{"formula": "amorphous InGaZnO4 with a surface OH density of 6.9 nm⁻²", "case": "band of the C-C stretch of CH3 bonded to C (mixed with the rock of CH3 bonded to C; antisymmetric N-C stretch of CH2 bonded to C and N; the higher in wavenumber of 2 such; one mode per cell) at the reacting site before the step O-SiH2(NEt2)* + H2O → O-SiH2(OH)* + HNEt2 (earlier: SiH2(NEt2)2 binds at O-H and loses NEt2 as HNEt2), 1.2 nm² per periodic cell", "xc": "r2SCAN+rVV10", "remark": "one small patch, and a learned potential made the glass", "average bond length for the stretching mode [Å]": 1.521, "k∥ (Cartesian, interatomic, along the bond) [eV/Å²]": 18.3, "band composition (share of the assigned motion) [%]": 48}
{"formula": "clean (2 × 1) Ge(001) surface", "case": "band of the symmetric Ge-H stretch of GeH3 bonded to Ge (one mode per cell) at the reacting site after the step GeH4(g) → GeH3* + H* (at the two atoms of one dimer (bare Ge and bare Ge)), 2.6 nm² per periodic cell", "xc": "r2SCAN+rVV10", "remark": "the product may have lower forms", "average bond length for the stretching mode [Å]": 1.530, "k∥ (Cartesian, interatomic, along the bond) [eV/Å²]": 15.7}
{"formula": "Ru(0001) with no preadsorbed species", "case": "band of the antisymmetric C-H stretch of CH3 bonded to N (2 modes per cell) at the reacting site after the step NMe2* → MeN=CH2* + H* (earlier: NMe2 is adsorbed alone), 1.0 nm² per periodic cell", "xc": "r2SCAN+rVV10", "remark": "the product may have lower forms", "average bond length for the stretching mode [Å]": 1.097, "k∥ (Cartesian, interatomic, along the bond) [eV/Å²]": 28.6}
{"formula": "β-Si3N4(0001) covered with OH (6.0 nm⁻²) and NH (6.0 nm⁻²)", "case": "band of the antisymmetric C-H stretch of CH3 bonded to N (the lower in wavenumber of 2 such; 9 modes per cell) at the reacting site after the step O-H* + Hf(NMe2)4 → O-Hf(NMe2)3* + HNMe2, 1.5 nm² per periodic cell", "xc": "DFT-PBEsol", "remark": "the product may have lower forms", "average bond length for the stretching mode [Å]": 1.111}
{"formula": "amorphous SiO2 with a surface OH density of 4.1 nm⁻²", "case": "band of the Hf-O stretch of OH bonded to Hf (one mode per cell) at the reacting site after the step (O)2Hf(NEtMe)2* + H2O → (O)2Hf(NEtMe)(OH)* + HNEtMe (earlier: Hf(NEtMe)4 binds at O-H and loses NEtMe as HNEtMe, then the grafted group loses NEtMe as HNEtMe to another O-H), 1.5 nm² per periodic cell", "xc": "rev-vdW-DF2", "remark": "one small patch, and a learned potential made the glass; the product may have lower forms", "average bond length for the stretching mode [Å]": 1.934}
{"formula": "bare m-ZrO2(-111)", "case": "band of the Si-O stretch of O bonded to Si and two Zr (mixed with the skeletal bend at Si bonded to three C and O; one mode per cell) at the reacting site after the step SiMe3(NMe2) → SiMe3* + NMe2*, 1.3 nm² per periodic cell", "xc": "rev-vdW-DF2", "remark": "the product may have lower forms", "average bond length for the stretching mode [Å]": 1.675}
{"formula": "amorphous Al2O3 with a surface OH density of 7.2 nm⁻²", "case": "band of the Al-O stretch of OH bonded to Al and Hf (one mode per cell) at the reacting site after the step O-H* + HfCl4 → O-HfCl3* + HCl, 1.1 nm² per periodic cell", "xc": "rev-vdW-DF2", "remark": "one small patch, and a learned potential made the glass; other bonds also changed, which the equation doesn't show; the product may have lower forms", "average bond length for the stretching mode [Å]": 1.829}
{"formula": "Si(100)-(2×1):H with one H bonded to each Si of every dimer", "case": "band of the C-H stretch of CH2 bonded to C and N (the 4th highest in wavenumber of 4 such; one mode per cell) at the reacting site after the step Si-H* + Hf(NEt2)4 → Si-Hf(NEt2)3* + HNEt2, 1.2 nm² per periodic cell", "xc": "r2SCAN+rVV10", "remark": "the product may have lower forms", "average bond length for the stretching mode [Å]": 1.116, "k∥ (Cartesian, interatomic, along the bond) [eV/Å²]": 24.1}